Simulation summary

a single Cu adatom at a close-packed step, with Ru in every second site of its edge, of Cu(100) by transition-state theory on RPBE with PBEsol's prefactor (remark: the same calculation in r2SCAN+rVV10 missed its lab check on barriers; the added element's arrangement is assumed) → per-path rate constant for hopping along the foot of the step at 25 °C 9.1e+07 s⁻¹, per-path rate constant for hopping along the foot of the step at 100 °C 7.7e+08 s⁻¹, per-path rate constant for hopping along the foot of the step at 250 °C 8.7e+09 s⁻¹, per-path rate constant for hopping along the foot of the step at 400 °C 3.4e+10 s⁻¹
the reaction IrCl3* + SiI3* → IrCl2* + SiClI3* on Si-terminated IrSi(011) (axes b < a < c) by rev-vdW-DF2 (remark: a lower path, on which other bonds change too, may exist; the barrier may be far too high, as the path may not begin at the reactant's lowest pose; further bonds break past the saddle) → TS Ir···Cl distance (bond cleavage) 2.95 angstrom, TS Cl···Si distance (bond formation) 2.49 angstrom, imaginary frequency of the transition state (magnitude, rigid slab) 134 1/cm, net atomic Bader charges summed over the adsorbate in the transition state -1.35 e, zero-point vibrational energy correction to the forward reaction barrier -0.01 eV
MoCoB (space group Pnma), r2SCAN-relaxed structure, b < a < c by PBEsol + Boltzmann transport with a constant mean free path (remark: the same calculation in r2SCAN missed its lab check) → ordinary low-field Hall coefficient R<sub>H</sub> for B ∥ a at 295 K (negative for electrons) 8.18 ×10⁻¹⁰ m³/C, ordinary R<sub>H</sub> at 295 K (H ∥ b, low-field limit, negative if electron-like) 9.49 ×10⁻¹⁰ m³/C, ordinary weak-field Hall coefficient at 295 K with the field along the c axis (negative for electron-like carriers) 0.080 ×10⁻¹⁰ m³/C, direction-averaged ordinary low-field Hall coefficient R<sub>H</sub> at 295 K (negative for electrons) 5.92 ×10⁻¹⁰ m³/C
amorphous multicomponent oxide with In, Ga and Zn cations in a mole ratio of 10:1:1, In atom (bonded to 5 O; 2.93 Å from the defect) at interstitial H (charge -1; as a hydroxyl; nearest metals In at 2.4 Å, In at 2.5 Å, In at 2.6 Å, In at 2.7 Å and In at 2.9 Å) by HSE06 on r2SCAN geometries (remark: such values missed their lab check, which had only other elements; a learned potential made the glass; the structure isn't a minimum in HSE06; it may ionize in a larger cell; metals trap two of the electrons, and in HSE06 such forms are almost never as stable as charge +1; includes a lasting rearrangement of the glass) → QCC C_Q for In-115 -216 MHz
gaseous WOF⁺, triplet, cation of: fluorooxotungsten by ωB97X-D3(BJ) → ZPE 0.133 eV
singly charged C<sub>7</sub>H<sub>5</sub>O<sub>2</sub> anion in the aqueous phase, singlet; ligand, in any protonation state: benzoate by ωB97M-V/SMD//B3LYP-D4 with no outer waters → E<sub>HOMO</sub> -9.283 eV, lowest unoccupied molecular orbital (LUMO) energy (state may be diffuse) 1.095 eV, solvation energy ΔE<sub>solv</sub> in implicit solvent -278.7 kJ/mol, electric dipole moment μ (centre-of-mass origin) 13.44 D
a-HfO<sub>2</sub> (6.7 OH/nm²), F atom (bonded to C; one of 2 alike) of intact adsorbed CHF3, adsorption density 0.84 nm⁻² by r2SCAN ΔSCF on r2SCAN+rVV10 geometries (remark: not checked against measurements; one small patch, and a learned potential made the glass) → F 1s binding energy shift relative to F bonded to C in gas-phase CHF<sub>3</sub> -1.20 eV, F 1s CLS in the initial-state approximation, relative to F bonded to C in isolated CHF<sub>3</sub> molecules 0.17 eV, screening term in ΔE<sub>B</sub>(F 1s) relative to C-bound F in CHF<sub>3</sub>(g) -1.37 eV
hydroxylated hexagonal La2O3(0001), with 10.0 OH per nm², surface O atom (bonded to 2 La, and to Hf of the adsorbate; 0.2 Å below the adsorbate-free surface's top heavy atom; one of 2 alike) beside the adsorbed product of the step O-H* + O-Hf(NEtMe)3* → (O)2Hf(NEtMe)2* + HNEtMe (earlier: Hf(NEtMe)4 binds at O-H and loses NEtMe as HNEtMe), coverage 0.83 per nm² by r2SCAN ΔSCF on r2SCAN+rVV10 geometries (remark: its lab check passed, but had no case like this; one of several forms of this termination; the surface is metastable, as it has a lower form; the substrate's O line converged slowly; the product may have lower forms) → initial-state component of the O 1s binding energy shift with respect to the substrate line 0.13 eV
amorphous WO<sub>3</sub> with 4.1 × 10¹⁴ OH/cm² (model of W native oxide), reaction [C4H12NSi]H* + MoCl5 → [C4H12NSi]MoCl4* + HCl at a full inhibitor layer of bis(dimethylamino)dimethylsilane (bound by SiMe2(NMe2)2 + 2 H* → SiC4H13N* + C2H7N; 2.0 per nm²), less one molecule per cell,, A = 1.46 nm², P = 10 Pa by transition-state theory on r2SCAN+rVV10 (remark: not checked against measurements; from a constrained structure, not a true saddle; one patch of a glass that a learned potential made; with estimated vibrations) → lg(A/s⁻¹) for the forward reaction of the adsorbed reactant, T = 400 °C 13.2, log10 of the forward rate constant from the adsorbed state (s⁻¹) at 400 °C -13.2
gaseous InH3(NHMe2), name: (dimethylamine)trihydridoindium by ωB97X-D3(BJ) → In partial atomic charge (Hirshfeld) 0.27 e, partial charge (Hirshfeld) per terminal H on the central In -0.18 e, Hirshfeld charge on the dimethylamine ligand 0.26 e
clean W(110), N atom (in C6H18HfN3; bonded to 2 C and Hf, and to W of the surface; one of 2 alike) of the adsorbed product of the step Hf(NMe2)4 → Hf(NMe2)3* + NMe2*, adsorption density 0.88 nm⁻² by r2SCAN ΔSCF on r2SCAN+rVV10 geometries (remark: not checked against measurements; the product may have lower forms) → chemical shift of the nitrogen 1s binding energy relative to N with 2 C and one Hf as neighbours in TDMAH vapour, with the surface's pre-adsorption work function added 0.61 eV, initial-state contribution to the N 1s core-level shift relative to N bonded to 2 C and Hf in gas-phase Hf(NMe2)4, with the work function of the adsorbate-free surface added 2.82 eV, final-state (screening) part of the N 1s shift (relative to N bonded to 2 C and Hf in gaseous Hf(NMe2)4, after adding the adsorbate-free surface's work function) -2.21 eV
Ge–O bond cleavage in GeF<sub>3</sub>-OGe(OH)<sub>3</sub> (a cluster model of GeO<sub>2</sub>) by F⁻ in aqueous solution, plus 3 explicit H2O, etchant conc. 1 M, proceeding associatively by LC-ωPBE-D3(BJ)/SMD//B3LYP-D4 (remark: this method missed its lab check) → maximum Gibbs energy rise from the reactants or any minimum to a later transition state at 25 °C 36.5 kJ/mol, log10 of the reaction rate per bond in 1/s from the Eyring equation at 25 °C with 1 M etchant 6.4
O<sub>3</sub> adsorbate on a bare α-Al<sub>2</sub>O<sub>3</sub>(0001) slab, associative (non-dissociative) adsorption at 0.73 nm⁻² by ωB97M-V//r2SCAN+rVV10 → adsorption energy E<sub>ads</sub> (negative = exothermic) -0.59 eV
gaseous Rh(Me-amd)(cod)⁻, doublet, anion of: (1,5-cyclooctadiene)(N,N'-dimethylacetamidinato)rhodium by ωB97X-D3(BJ) (remark: the ion is at best metastable) → Rh partial atomic charge (Hirshfeld) 0.33 e, Hirshfeld charge on the N,N'-dimethylacetamidinato ligand -0.53 e, Hirshfeld charge on the 1,5-cyclooctadiene ligand -0.79 e, Hirshfeld N<sub>α</sub> − N<sub>β</sub> for the Rh atom 0.62, Hirshfeld spin population on the N,N'-dimethylacetamidinato ligand 0.09, Hirshfeld spin population on the 1,5-cyclooctadiene ligand 0.29
amorphous In-Ga-Zn oxide (In:Ga:Zn = 4:1:1), O atom (neighbours Ga at 1.87 Å (which has 5 O), In at 2.08 Å (6 O), In at 2.14 Å (5 O); 2.56 Å from the defect) at an O vacancy (charge 0; the missing O was bonded to 3 In and 1 Zn; nearest metals In at 1.7 Å, In at 2.1 Å, Zn at 2.3 Å, In at 2.4 Å and Zn at 3.3 Å), 1 eV broadening, energy scale calibrated to ZnO's measured peak by r2SCAN with a full core hole (remark: such values missed their lab check; a learned potential made the glass; it may ionize in a larger cell) → O K-edge XANES onset energy at σ = 0.25 Mb 532.17 eV, O K-edge XAS intensity-weighted average energy (IWAE, 528–548 eV) 538.56 eV, energy position of peak 1 of 3 in the O K-edge X-ray absorption near-edge structure 534.0 eV, hν at the 2nd of 3 O K-edge absorption maxima 535.9 eV, O K-edge absorption peak energy (3rd of 3 peaks) 546.3 eV
Ge(100)-(2×1), with one H on each dimer atom, etch step (*Ge)2(*GeH)GeH + H2O(g) → (*Ge)(*GeH)GeH(OH) + *GeH (H2O breaking the Ge-Ge back bond), 1.28 nm² cell by transition-state theory on HSE06-D3(BJ)//r2SCAN+rVV10 (remark: r2SCAN+rVV10 missed its lab check on barriers) → lg(r/s⁻¹) per free surface site at 25 °C, starting from the gas at a pressure of 1 Torr -23.2, lg(r/s⁻¹) per free surface site at 250 °C, starting from the gas at a pressure of 1 Torr -12.2, lg(r/s⁻¹) per free surface site at 600 °C, starting from the gas at a pressure of 1 Torr -6.2, log10 of the surface reaction rate constant in s⁻¹ at 25 °C, from the adsorbed state -17.5, log10 of the surface reaction rate constant in s⁻¹ at 250 °C, from the adsorbed state -5.2
LaYO<sub>3</sub> perovskite, Pnma, stress-free, axes a<sub>pc</sub> ≤ b<sub>pc</sub> ≤ c<sub>pc</sub> by LDA (remark: this method missed its lab check) → length of lattice vector a 4.173 angstrom, b 4.173 angstrom, c 4.192 angstrom, unit-cell volume per formula unit (V/Z) 72.95 Å^3
gaseous [(InH3)2]⁺, doublet, in loosely held pieces, cation of: indium trihydride dimer by ωB97X-D3(BJ) → r(In-In) 3.542 angstrom, shortest d(In–H) 1.675 angstrom
3C-SiC (space group F-43m), interstitial Al, charge +3, no free-carrier scattering, 1e20 defects/cm³ by r2SCAN + T-matrix and Boltzmann transport (remark: this method missed its lab check on dopants that give free carriers; the defect's scattering is probably a little low; may not be converged in the phonon mesh) → lattice thermal conductivity at 300 K with defect scattering from force-constant changes only (defect mass neglected) 316 W/m·K
amorphous SiO2 with 4.1 OH per nm², C atom (in a molecule with no bond to the surface; bonded to O and Ru; C-O 1.17 Å, C-Ru 1.86 Å) of intact adsorbed tricarbonyl(1,3-cyclohexadiene)ruthenium, coverage 0.69 per nm² by HSE06 ΔSCF on r2SCAN+rVV10 geometries (remark: not checked against measurements; one small patch, and a learned potential made the glass; the surface is metastable, as it has a lower form) → core-level C 1s binding-energy shift (relative to C bonded to O and Ru in gaseous Ru(chd)(CO)3) -0.31 eV
NiO⁺ + I + 2e⁻ channel in electron ionization of gaseous NiOI by PBE0-D3(BJ)//ωB97X-D3(BJ) (remark: not checked against measurements) → 0 K thermochemical limit for the reaction 11.57 eV
germanium-doped, cation-deficient GaN, hexagonal BN-like polymorph with planarity enforced, 18.8% dopant and 6.25% compensating vacancies on cation sites, relaxed lattice parameters and positions (zero stress), one Ga<sub>36</sub>Ge<sub>9</sub>N<sub>48</sub> SQS, no configurational averaging by PBEsol (remark: not checked against measurements) → relative energy (wurtzite phase = 0) 376.0 meV per formula unit
Si (elemental silicon), Au on a lattice site, net spin moment: 2 μB for charge +1, 1 μB for charge 0 by HSE06 (remark: the spin is unsure; such values missed their lab check) → emission FWHM at 0 K for electron capture in charge state +1 0.04 eV
free pair of neutral calcium and strontium atoms, lowest electronic state found, relative to the separated-atom limit by scalar-relativistic CCSD(T) (remark: not checked against measurements) → pair potential V(r) at r = 1.5 Å 26.80 eV, pair potential V(r) at r = 1.6 Å 19.91 eV, pair potential V(r) at r = 1.8 Å 11.51 eV, pair potential V(r) at r = 2 Å 7.148 eV, pair potential V(r) at r = 2.2 Å 4.837 eV, pair potential V(r) at r = 2.4 Å 3.585 eV
ZnO (zinc monoxide), Ta interstitial, μ<sub>i</sub> = μ<sub>i</sub>(pure element) for every species by r2SCAN with HSE06 band edges (remark: a lower state may be missing; an unsure finite-size correction; not checked against measurements) → defect formation energy at mid-gap -1.39 eV, most stable charge state with the Fermi level at midgap 5 e
orthorhombic Pca2_1 HfO<sub>2</sub> with Al and Ce on 12.5% and 6.25% of the cation sites and compensating V_O on 3.12% of the O sites, stress-free, one Hf<sub>26</sub>Al<sub>4</sub>Ce<sub>2</sub>O<sub>62</sub> SQS, monodomain, 1 = long axis, 3 = polarization direction with fluorite as the nonpolar reference by LDA (remark: not checked against measurements) → stiffness tensor element c<sub>11</sub> 356 GPa, stiffness tensor element c<sub>22</sub> 359 GPa, stiffness tensor element c<sub>33</sub> 354 GPa, stiffness tensor element c<sub>23</sub> 122 GPa, stiffness tensor element c<sub>13</sub> 117 GPa, stiffness tensor element c<sub>12</sub> 142 GPa
the reaction SiH2OCH3* → CH3O* + SiH2* on Si-terminated TaSi2(10-12) by r2SCAN+rVV10//rev-vdW-DF2 (remark: not checked against measurements; the surface itself rearranges) → reaction energy for separately adsorbed reactants and products -0.26 eV
clean Co(0001), C atom (bonded to 3 H and S) of intact adsorbed MeSH, adsorption density 1.19 nm⁻² by r2SCAN+rVV10 (remark: at best metastable, as a reacted form is lower) → C–H bond length 1.09 angstrom, C–S bond length 1.82 angstrom, height z (z = 0 at the top heavy atom of the adsorbate-free surface) 3.2 angstrom
the gas-phase reaction Mg(acac)2(py) → Mg(acac)2 + pyridine, acac: acetylacetonato, py: pyridine by ωB97M-V//PBE0-D3(BJ) (remark: not checked against measurements) → bond dissociation enthalpy at 298 K 62.2 kJ/mol, reaction Gibbs energy, Δ<sub>r</sub>G, at T = 298 K and p = 1 bar 15 kJ/mol, reaction Gibbs energy, Δ<sub>r</sub>G, at T = 500 K and p = 1 bar -19 kJ/mol, reaction Gibbs energy, Δ<sub>r</sub>G, at T = 700 K and p = 1 bar -53 kJ/mol
gas-phase reaction B(OiPr)3 → B(OiPr)2 + OiPr by PBE0-D3(BJ) (remark: not checked against measurements) → bond dissociation enthalpy at 298 K 542.4 kJ/mol, ΔrS(298 K, 1 bar) 213 J/(mol K)
wurtzite ZnO doped with 16.7% Mg on the cation sites, (0001) film, -3% biaxial strain, one Zn<sub>40</sub>Mg<sub>8</sub>O<sub>48</sub> SQS, lowest-barrier unconstrained switching path found, 48 f.u. by LDA (remark: not checked against measurements) → barrier height for polarization switching 74.8 meV per formula unit
SiHN(CH<sub>3</sub>)<sub>2</sub>* → N(CH<sub>3</sub>)<sub>2</sub>* + SiH* on Si-terminated PtSi(011) (b < a < c) by harmonic transition-state theory on RPBE//rev-vdW-DF2 → log10 of the forward rate constant in s⁻¹ at 200 °C 7.4, log10 of the forward rate constant in s⁻¹ at 300 °C 8.4, log10 of the forward rate constant in s⁻¹ at 400 °C 9.2, log10 k<sub>b</sub> (s⁻¹ per site, unit coverages) at 300 °C 6.1